Calculated properties

rhombohedral Ga5AlN6 (R3, rhombohedral), (0001)-plane biaxial strain: -0.8%
functional: LDA
average electron effective mass: 0.20 m₀

monoclinic TaVO5 (Pm, monoclinic), P = 4.5 GPa
functional: r2SCAN
remark: doubtful
average electron effective mass: 1.43 m₀

Ti2ZrO6 (Immm)
functional: r2SCAN
remark: doubtful
average electron effective mass: 1.58 m₀

MgInAlO4 (Imma)
functional: PBE+D3(BJ)
average electron effective mass: 0.30 m₀

rhombohedral Al2SeS (R3m, rhombohedral)
functional: PBE+D3
average electron effective mass: 0.49 m₀

tetragonal SrMgO2 (P4/mmm, tetragonal)
functional: AM05
average electron effective mass: 0.27 m₀

GaAl2P3 (Cc)
functional: PBE
remark: doubtful
average electron effective mass: 0.35 m₀

monoclinic K2SbNbO6 (Pm, monoclinic), sheared by +4.5% between the [100] and [010] axes
functional: r2SCAN
average electron effective mass: 0.27 m₀

orthorhombic Ge2Si (Imm2, orthorhombic), P = 2 GPa
functional: PBEsol
remark: doubtful
average electron effective mass: 0.26 m₀

orthorhombic W2S3Te (Pmc2_1, orthorhombic)
functional: PBE+D3(BJ)
remark: doubtful
average electron effective mass: 0.55 m₀

KBiZr2O6 (P4/mmm)
functional: PBE
average electron effective mass: 0.45 m₀

HfTiO4 (P-4m2), at 9 GPa
functional: r2SCAN
remark: doubtful
average electron effective mass: 1.13 m₀

monoclinic Ba2YCu5S6 (C2/m, monoclinic), +1.5% (100) biaxial strain, out-of-plane dimension fixed
functional: PBE
average electron effective mass: 0.59 m₀

Pb3ZrSn2O9 (Pmm2), +1% biaxial strain in the (001) plane
functional: mBJ
average electron effective mass: 0.40 m₀

4H-SiC (P63mc)
functional: PBEsol+D3
average electron effective mass: 0.35 m₀
experimental value: electron mass 0.4 m_e (4H, per valley with 3 valleys, used for Richardson constant on (0001))

rhombohedral Li2CdMn3O8 (R-3m, rhombohedral)
functional: PBE
remark: doubtful
average electron effective mass: 1.70 m₀